Computed values

compound; space group; system; method; remark; surface energy [J/m2]
NaCuBrI(11-20) surface; P3m1, No. 156; 6.5 Å slab; GGA-PBEsol; -; 0.07
Al2V2O7(001) surface; C2/c, No. 15; 4.8 Å slab; r²SCAN+D3(BJ)-ATM; -; 1.61
TiAuAl; P-6m2; (11-20) surface, 10.9 Å film; PET-OMat-S (machine-learned potential); -; 1.51
Ca5Zn4Ge; P4/mmm; (110) surface, 5.1 Å film; GGA-PBEsol; -; 0.68
VPdAu; I4mm; (110) surface, 3.9 Å film; PBEsol+SOC; -; 1.95
TiNbWAl(110) surface; F-43m, No. 216; 11.2 Å slab; GGA-PBEsol; -; 2.35
MgIrZn2(100) surface; I-4m2, No. 119; 5.6 Å slab; GGA-PBEsol; -; 1.51
VNi(100) surface; P4/nmm, No. 129; 8.8 Å slab; GGA-PBEsol; -; 3.02
InGa3AsSb3; Cm; (010) surface, 5.5 Å film; HSE; doubtful: it includes the strain energy of another functional's geometry; 0.19
Li2PtH6 (lithium hexahydridoplatinate(IV)); Fm-3m, No. 225; (111)-oriented surface, 15.3 Å slab; r²SCAN; -; 0.18
ThNiSi(110) surface; I41md, No. 109; 5.7 Å slab; SevenNet-l3i5 (machine-learned potential); -; 1.37
TiMn2Sb(110) surface; Fm-3m, No. 225; 4.2 Å slab; r²SCAN; doubtful; 1.12
GeSi6C(11-20) surface; R3m, No. 160; 9.2 Å slab; r²SCAN+SOC; -; 1.35
HfNiGe(110) surface; F-43m, No. 216; 6.1 Å slab; vdW-DF3-opt2; doubtful: it includes the strain energy of another functional's geometry; 2.40
Cd3O2S(010) surface; Cc, No. 9; 11.3 Å slab; MACE-MPA-0+D3(BJ) (machine-learned potential); -; 0.68
CuIrS2(11-20) surface; R-3m, No. 166; 7.1 Å slab; r²SCAN; -; 1.03